r²SCAN+rVV10//rev-vdW-DF2 predicts that (CH3)2NNH2(ads) on NH-precovered Mo(110) with a NH areal density of 10.7 × 10^14 cm⁻² (periodic surface cell of 1.12 square nanometres) (remark: the same calculation in rev-vdW-DF2 missed its lab check on clean surfaces) has a ΔE_ads (negative for stable adsorption) of -0.67 eV. TASK on r²SCAN geometries predicts that ZnSe (space group F-43m) doped with Br to 1.4×10²¹ cm⁻³ (6.25% substitution of Se) (neutral dopants in a periodic supercell, undoped r2SCAN lattice parameters, without SOC) (remark: the same calculation in HSE06 missed its lab check) has a calculated host band gap change from the same number of free electrons alone (jellium countercharge, no dopant atoms) of -0.075 eV. LAK on r²SCAN geometries predicts that an O atom (neighbours Ga at 1.87 Å (which has 4 O), Zn at 2.00 Å (4 O), Zn at 2.01 Å (4 O), In at 2.23 Å (3 O); 3.14 Å from the defect) at an O vacancy holding one H (charge -1; as H on metal; the missing O was bonded to 2 In and 2 Zn; nearest metals Zn at 1.8 Å, Zn at 1.9 Å, In at 2.4 Å, In at 3.1 Å and Zn at 3.5 Å) in amorphous oxide with a metal composition of In:Ga:Zn = 2:1:3 (remark: such values missed their lab check; a learned potential made the glass; the structure isn't a minimum in HSE06; it may ionize in a larger cell; metals trap two of the electrons, and in HSE06 such forms are almost never as stable as charge +1) has a NQCC C_Q for ¹⁷O of -2.18 MHz and an EFG asymmetry parameter η of 0.56. r²SCAN ΔSCF gives an O atom (of a hydroxyl; neighbours Zn at 1.94 Å (which has 4 O), Zn at 1.95 Å (3 O); H at 0.976 Å; 0.98 Å from the defect) at interstitial H (charge -1; as a hydroxyl; nearest metals Zn at 2.5 Å, Zn at 2.6 Å, Ga at 2.6 Å, Zn at 2.7 Å and Zn at 3.0 Å) in amorphous oxide with a metal composition of In:Ga:Zn = 5:1:6 (remark: a learned potential made the glass; it may ionize in a larger cell; metals trap two of the electrons, and in HSE06 such forms are almost never as stable as charge +1; includes a lasting rearrangement of the glass; without the cell's charged background, about 0.2 eV higher per unit of positive charge) an EB(O 1s) − ⟨EB(O 1s, defect-free film)⟩ of 0.51 eV.